Calculated properties

reaction Cu(hfac)(cod)* → Cu(cod)* + hfac* on Al-terminated θ-CuAl2(001) precovered with 3.8 CH3 per nm², 1.83 nm² cell, cod: 1,5-cyclooctadiene, hfac: hexafluoroacetylacetonate by rev-vdW-DF2 (remark: this method missed its lab check on clean surfaces' barriers; the surface itself rearranges; a bond is so stretched that an adsorbate may be little more than its pieces; an adsorbed state may be short-lived; it may split as it lands; the search may have missed a lower arrangement of the layer) => activation barrier from the adsorbed reactant 0.37 eV
H2O* → OH* + H* on Rh(111) with 2.5 Me-amd per nm², 1.57 nm² cell, Me-amd: N,N'-dimethylacetamidinate by rev-vdW-DF2 (remark: this method missed its lab check on clean surfaces' barriers) => activation barrier from the adsorbed reactant 0.86 eV, reverse activation barrier from the separately adsorbed products 0.85 eV
reaction Al(CH3)2ClI* → Al(CH3)2I* + Cl* on Al-terminated D023-ZrAl3(110) by RPBE//rev-vdW-DF2 => activation barrier from the adsorbed reactant 0.61 eV
decomposition of chemisorbed or physisorbed COOH to surface-bound CO2 and H on Si/Ti-terminated Ti5Si3(0001) by r²SCAN+rVV10//rev-vdW-DF2 (remark: the same calculation in rev-vdW-DF2 missed its lab check; run without spin, with rev-vdW-DF2's change with spin added; the program warned about an electronic state) => activation barrier from the adsorbed reactant 0.78 eV
reaction Ti(CH3)Cl3* → Ti(CH3)Cl2* + Cl* on Al-terminated γ-TiAl(110) precovered with 8.8 H per nm², supercell area of 1.37 nm² by RPBE//rev-vdW-DF2 => activation barrier from the adsorbed reactant 0.37 eV, energy of the transition state relative to the gas-phase reactant -0.99 eV, energy of the transition state less that on the clean surface, both relative to the gas -0.28 eV
reaction dmap* → CH3N(CH3)CH2C(CH3)O* + H* on Ni-terminated δ-Ni2Si(100) (axes b < a < c) precovered with 15.3 Si per nm², 1.05 nm² cell, dmap: 1-dimethylamino-2-propoxide by rev-vdW-DF2 (remark: this method missed its lab check on clean surfaces' barriers; a structure isn't fully relaxed) => activation barrier from the adsorbed reactant 2.04 eV, energy of the transition state less that on the clean surface, both relative to the gas 0.92 eV
reaction SiH3CH3* → CH3* + SiH3* on Si-terminated MnP-type RhSi(011) (axes b < a < c) precovered with 20.2 Rh per nm², supercell area of 1.58 nm² by RPBE//rev-vdW-DF2 (remark: it may split as it lands; the path may rise further; only an estimate, as no saddle converged; further bonds break past the saddle) => activation barrier from the adsorbed reactant 0.07 eV
reaction Ru(chd)(CO)3* → Ru(CO)3* + chd* on Al/Ru-terminated RuAl(110), chd: 1,3-cyclohexadiene by r²SCAN+rVV10//rev-vdW-DF2 (remark: the same calculation in rev-vdW-DF2 missed its lab check; a lower path, on which other bonds change too, may exist; the barrier may be far too high, as the path may not begin at the reactant's lowest pose; DFT didn't follow the whole path; the slab's lower magnetic state isn't used) => activation barrier from the adsorbed reactant 1.89 eV, energy of the transition state relative to the gas-phase reactant -2.47 eV
reaction Zr(CH2)(CH3)Cp2* → Zr(CH3)Cp2* + CH2* on Si-terminated ZrSi2(021) (axes c < a < b) by r²SCAN+rVV10//rev-vdW-DF2 (remark: the same calculation in rev-vdW-DF2 missed its lab check) => activation barrier from the adsorbed reactant 0.46 eV
reaction SiH3CH3* → CH3* + SiH3* on Ni/Si-terminated NiSi(111) precovered with 0.6 iPr-dad per nm², 1.54 nm² cell, iPr-dad: 1,4-diisopropyl-1,4-diazabutadiene by rev-vdW-DF2 (remark: this method missed its lab check on clean surfaces' barriers; an adsorbed state may be short-lived; a lower path, on which other bonds change too, may exist) => activation barrier from the adsorbed reactant 1.71 eV
reaction Ti(CH3)Cl* → TiCl* + CH3* on Si/Ti-terminated C54-TiSi2(131) (axes a < b < c) by optB88-vdW//rev-vdW-DF2 (remark: the same calculation in rev-vdW-DF2 missed its lab check; the surface itself rearranges) => activation barrier from the adsorbed reactant 1.18 eV
MoO2Br2* dissociation into MoO2Br* and Br* on Si-terminated Mo3Si(110) with 14.8 preadsorbed H atoms per nm², supercell area of 1.35 nm² by rev-vdW-DF2 (remark: this method missed its lab check on clean surfaces' barriers; the layer rearranges into a higher form than its reference, and a lower one may exist; the barrier may be too high, as the path starts above the reactants' lowest state) => activation barrier from the adsorbed reactant 1.42 eV
cleavage of SiH2I2* into SiHI2* + H* on a NiSi2(111) slab terminated by Si and pre-covered by 5.2 CH2CHCH2 per nm², supercell area of 1.15 nm² by RPBE//rev-vdW-DF2 (remark: the surface itself rearranges; the layer has a lower arrangement that the search missed; the search may have missed a lower arrangement of the layer; the barrier may be too low, as DFT didn't follow the whole path; the reactant is unbound in this method, so this means little) => activation barrier from the adsorbed reactant 1.61 eV
loss of one H atom from adsorbed AlHF2 to the Pt(111) surface, leaving AlF2* and H* by r²SCAN+rVV10//rev-vdW-DF2 (remark: the same calculation in rev-vdW-DF2 missed its lab check; the saddle is mainly another motion than the bond's breaking) => activation barrier from the adsorbed reactant 0.01 eV, energy of the transition state relative to the gas-phase reactant -1.25 eV
reaction Ir(acac)(CO)* → Ir(acac)* + CO* on Si-terminated IrSi(011) (axes b < a < c), acac: acetylacetonate by r²SCAN+rVV10//rev-vdW-DF2 (remark: the same calculation in rev-vdW-DF2 missed its lab check) => activation barrier from the adsorbed reactant 1.67 eV
the reaction RuOF4* → RuF4* + O* on Ru(0001) precovered with 7.9 NH per nm², 1.02 nm² cell by optB88-vdW//rev-vdW-DF2 (remark: the same calculation in rev-vdW-DF2 missed its lab check on clean surfaces' barriers; the layer rearranges into a higher form than its reference, and a lower one may exist) => activation barrier from the adsorbed reactant 0.62 eV, energy of the transition state relative to the gas-phase reactant -3.76 eV, energy of the transition state less that on the clean surface, both relative to the gas 0.88 eV
reaction Mo(N(CH3)2)4* → Mo(N(CH3)2)3* + N(CH3)2* on Mo(110) precovered with 5.7 CH3 per nm², supercell area of 1.75 nm² by r²SCAN+rVV10//rev-vdW-DF2 (remark: the same calculation in rev-vdW-DF2 missed its lab check on clean surfaces' barriers) => activation barrier from the adsorbed reactant 0.44 eV, energy of the transition state less that on the clean surface, both relative to the gas 3.99 eV
the reaction SiH2I2* → SiH2I* + I* on Si-terminated CoSi2(111) precovered with 2.7 Me-amd per nm², 1.49 nm² cell, Me-amd: N,N'-dimethylacetamidinate by optB88-vdW//rev-vdW-DF2 (remark: the same calculation in rev-vdW-DF2 missed its lab check on clean surfaces' barriers; the layer has a lower arrangement that the search missed; the barrier may be too low, as DFT didn't follow the whole path) => activation barrier from the adsorbed reactant 0.28 eV, energy of the transition state relative to the gas-phase reactant -0.60 eV
reaction SiH3CH3* → CH3* + SiH3* on Si-terminated PtSi(011) (axes b < a < c) precovered with 3.8 CH3 per nm², supercell area of 1.58 nm² by rev-vdW-DF2 (remark: this method missed its lab check on clean surfaces' barriers) => activation barrier from the adsorbed reactant 1.30 eV, reverse activation barrier from the separately adsorbed products 2.55 eV, energy of the transition state relative to the gas-phase reactant 0.98 eV
MoOBr2(ads) → MoOBr(ads) + Br(ads) on Si-terminated Mo5Si3(110) by rev-vdW-DF2 (remark: this method missed its lab check) => activation barrier from the adsorbed reactant 0.99 eV
elementary step CH2NH2* + * → CH2* + NH2* on Al-terminated Ni2Al3(10-11) by RPBE//rev-vdW-DF2 => activation barrier from the adsorbed reactant 1.36 eV
the reaction Al(CH3)2ClI* → Al(CH3)2Cl* + I* on Al/Cu-terminated η2-CuAl(001) (axes b < c < a) by optB88-vdW//rev-vdW-DF2 (remark: the same calculation in rev-vdW-DF2 missed its lab check) => activation barrier from the adsorbed reactant 0.45 eV
surface reaction Al(N(CH3)2)3Cl(ads) → Al(N(CH3)2)3(ads) + Cl(ads) on NiAl(100) with Al termination by RPBE//rev-vdW-DF2 (remark: DFT didn't follow the whole path) => activation barrier from the adsorbed reactant 0.32 eV
WO2Cl2* → WO2Cl* + Cl* over Si-terminated tetragonal WSi2(112) in the presence of 4.8 CH3 per nm², supercell area of 1.24 nm² by r²SCAN+rVV10//rev-vdW-DF2 (remark: the same calculation in rev-vdW-DF2 missed its lab check on clean surfaces' barriers; the surface itself rearranges; the layer rearranges into a higher form than its reference, and a lower one may exist; the barrier may be far too high, as the path may not begin at the reactant's lowest pose; the saddle has no imaginary mode on a rigid slab) => activation barrier from the adsorbed reactant 1.41 eV